Task: estimate the HSE06 result for CdBe2Se3 (space group Cc).
Answer: formation energy -0.83 eV per atom

Task: estimate the PET-OMat-S (machine-learned potential) result for SrCaAu2Sn2 (space group P-3m1).
Answer: formation energy -0.72 eV per atom

Q: What does MACE-MPA-0 (machine-learned potential) give for tetragonal SrCuCrAs₂ (strontium copper chromium arsenide) (space group I4̄m2)?
A: The formation energy is -0.50 eV per atom.

Task: estimate the r2SCAN+D3(BJ) result for Bi3Sb3Se4S2Te3 (space group P1).
Answer: formation energy -0.27 eV per atom

Q: What does rVV10 give for monoclinic Sn₂GeZnO₄ (space group Pm)?
A: The formation energy is -1.31 eV per atom.

Task: estimate the r2SCAN+rVV10 result for cubic Rb₃CoH₆ (rubidium cobalt hydride) (space group Fm3̄m).
Answer: formation energy -0.30 eV per atom

Task: estimate the r²SCAN result for triclinic In₈N₄P₂SbAs (space group P1).
Answer: formation energy 0.04 eV per atom

Task: estimate the r2SCAN+D3(BJ) result for Hf2TiO6 (space group P42/mnm).
Answer: formation energy -3.62 eV per atom

Q: What does HSE06 give for NbPdGe (space group Pnma)?
A: The formation energy is -0.64 eV per atom.

Q: What does LDA give for RhCoP (space group P4/nmm) (remark: doubtful: it includes the strain energy of another functional's geometry)?
A: The formation energy is -0.74 eV per atom.

Q: What does vdW-DF2 give for SrAu6Si (space group R-3m) (remark: doubtful: it includes the strain energy of another functional's geometry)?
A: The formation energy is -0.18 eV per atom.

Task: estimate the r2SCAN+SOC result for orthorhombic Hf₂Ta₂TeSe (space group Imma) (remark: doubtful: it includes the strain energy of another functional's geometry).
Answer: formation energy -0.68 eV per atom